At the ωB97X-D3(BJ) level, the bimolecular gas-phase abstraction step OH + RuH2(PF3)4 → H2O + RuH(PF3)4 shows a Ru-H distance (reacting bond in the first reactant) of 1.63 Å, a Ru-H Mayer bond order (reacting bond in the first reactant) of 0.80 and a Hirshfeld charge on the Ru in the first reactant of -0.03 e.